When the tetragonal U2Pt2In(100) surface (space group P4/mbm) (3.8 Å film) is calculated with PBEsol+D3(BJ)-ATM (remark: not the ground state), the magnetization M is 1.1 μ_B/atom. When the monoclinic Mg3ZnAl(100) surface (space group C2/m) (10.4 Å film) is calculated with DFT-LDA, the E_vac − EF is 3.5 eV.